First-principles data

- 6-layer MoS₂ in the AbA CaC AbA BcB CaC AbA stacking sequence, sites lettered from the bottom, anions in capitals: r2SCAN+rVV10 (remark: not checked against measurements) difference in mean electrostatic potential at the atomic sites (layer 2 minus layer 1, counted from the bottom) 61.4 mV, net electron transfer from layer 1 to the overlying layer 2 -1.80 ×10¹² cm⁻², difference in mean electrostatic potential at the atomic sites (layer 3 minus layer 2, counted from the bottom) -55.0 mV, net electron transfer from layer 2 to the overlying layer 3 1.78 ×10¹² cm⁻², difference in mean electrostatic potential at the atomic sites (layer 4 minus layer 3, counted from the bottom) -56.5 mV, net electron transfer from layer 3 to the overlying layer 4 1.77 ×10¹² cm⁻²
- 5-layer stack of InSe in AbbA BccB AbbA BccB CaaC stacking, sites lettered from the bottom, anions in capitals: LDA (remark: not checked against measurements) difference in mean electrostatic potential at the atomic sites (layer 2 minus layer 1, counted from the bottom) 4.3 mV, difference in mean electrostatic potential at the atomic sites (layer 3 minus layer 2, counted from the bottom) 23.2 mV, difference in mean electrostatic potential at the atomic sites (layer 4 minus layer 3, counted from the bottom) -16.6 mV, difference in mean electrostatic potential at the atomic sites (layer 5 minus layer 4, counted from the bottom) -34.5 mV